α-BiB$_{3}$O$_{6}$ / DFT-r2SCAN / maximum longitudinal piezoelectric modulus e: 1.12 C/m² / longitudinal piezoelectric d constant maximised over direction: 39.3 pC/N / largest piezoelectric shear constant d: 48.2 pC/N / magnitude of d$_{h}$: 25.8 pC/N / max. longitudinal piezo voltage constant g: 560 mV m/N / max. thickness-mode k²: 21.6 %
ZnNi2WO6 in R3 / r2SCAN+U and HSE06 / maximum longitudinal piezoelectric modulus e: 3.20 C/m² / longitudinal piezoelectric d constant maximised over direction: 27.6 pC/N / largest piezoelectric shear constant d: 49.5 pC/N / magnitude of d$_{h}$: 24.2 pC/N / max. longitudinal piezo voltage constant g: 119 mV m/N / max. thickness-mode k²: 24.9 %
orthorhombic Nd$_{4}$O$_{4}$Se$_{3}$ in Amm2 / DFT-r2SCAN / maximum longitudinal piezoelectric modulus e: 1.07 C/m² / magnitude of d$_{h}$: 0.6 pC/N / max. longitudinal piezo voltage constant g: 177 mV m/N / max. thickness-mode k²: 4.2 % / highest electromechanical coupling k² in the thickness-shear mode: 38.4 % / largest effective transverse piezoelectric coefficient of a clamped film: 2.48 C/m²
rhombohedral NaH$_{6}$TeO$_{6}$F in R3 / r2SCAN+rVV10 and r2SCAN / maximum longitudinal piezoelectric modulus e: 0.71 C/m² / longitudinal piezoelectric d constant maximised over direction: 7.2 pC/N / largest piezoelectric shear constant d: 6.4 pC/N / magnitude of d$_{h}$: 8.7 pC/N / max. longitudinal piezo voltage constant g: 115 mV m/N / max. thickness-mode k²: 8.8 %
monoclinic Ho(CH$_{3}$ON)$_{2}$(HCO$_{2}$)$_{3}$ in C2 / DFT-r2SCAN / maximum longitudinal piezoelectric modulus e: 0.23 C/m² / longitudinal piezoelectric d constant maximised over direction: 5.9 pC/N / largest piezoelectric shear constant d: 9.1 pC/N / magnitude of d$_{h}$: 4.5 pC/N / max. longitudinal piezo voltage constant g: 122 mV m/N / highest electromechanical coupling k² in the thickness-shear mode: 1.9 %
tetragonal AlGaMgSe$_{4}$ in I-4 / r2SCAN+rVV10 and r2SCAN / maximum longitudinal piezoelectric modulus e: 0.19 C/m² / longitudinal piezoelectric d constant maximised over direction: 3.3 pC/N / largest piezoelectric shear constant d: 8.3 pC/N / magnitude of d$_{h}$: 0.0 pC/N / max. longitudinal piezo voltage constant g: 45.2 mV m/N / max. thickness-mode k²: 0.6 %
monoclinic TiZnSiO$_{5}$ in Cc / DFT-r2SCAN / maximum longitudinal piezoelectric modulus e: 2.51 C/m² / longitudinal piezoelectric d constant maximised over direction: 15.3 pC/N / largest piezoelectric shear constant d: 23.4 pC/N / magnitude of d$_{h}$: 9.7 pC/N / max. longitudinal piezo voltage constant g: 81.6 mV m/N / max. thickness-mode k²: 15.0 %
orthorhombic MnLi$_{3}$O$_{4}$ in Pmn2$_{1}$ / r2SCAN+U and HSE06 / maximum longitudinal piezoelectric modulus e: 0.80 C/m² / longitudinal piezoelectric d constant maximised over direction: 12.1 pC/N / largest piezoelectric shear constant d: 14.9 pC/N / magnitude of d$_{h}$: 1.3 pC/N / max. longitudinal piezo voltage constant g: 151 mV m/N / max. thickness-mode k²: 8.3 %
orthorhombic Al$_{8}$SiO$_{14}$ in Pmc2$_{1}$ / DFT-r2SCAN / maximum longitudinal piezoelectric modulus e: 0.18 C/m² / longitudinal piezoelectric d constant maximised over direction: 1.1 pC/N / largest piezoelectric shear constant d: 2.4 pC/N / magnitude of d$_{h}$: 0.2 pC/N / max. longitudinal piezo voltage constant g: 19.3 mV m/N / max. thickness-mode k²: 0.2 %
InPSe3S in P1 / r2SCAN+rVV10 and r2SCAN / maximum longitudinal piezoelectric modulus e: 0.18 C/m² / longitudinal piezoelectric d constant maximised over direction: 4.9 pC/N / largest piezoelectric shear constant d: 15.2 pC/N / magnitude of d$_{h}$: 2.3 pC/N / max. longitudinal piezo voltage constant g: 58.5 mV m/N / max. thickness-mode k²: 0.7 %
trigonal AlIn$_{2}$F$_{9}$ in P321 / DFT-r2SCAN / maximum longitudinal piezoelectric modulus e: 0.28 C/m² / longitudinal piezoelectric d constant maximised over direction: 3.6 pC/N / largest piezoelectric shear constant d: 7.2 pC/N / magnitude of d$_{h}$: 0.0 pC/N / max. longitudinal piezo voltage constant g: 67.8 mV m/N / highest electromechanical coupling k² in the thickness-shear mode: 3.2 %
monoclinic C$_{6}$H$_{6}$CaCl$_{2}$N$_{2}$O in Pc / r2SCAN+rVV10 and r2SCAN / maximum longitudinal piezoelectric modulus e: 0.08 C/m² / magnitude of d$_{h}$: 2.6 pC/N / max. thickness-mode k²: 0.7 % / highest electromechanical coupling k² in the thickness-shear mode: 0.6 % / largest effective transverse piezoelectric coefficient of a clamped film: 0.08 C/m² / largest piezoelectric energy harvesting (PEH) figure of merit: 0.19 GPa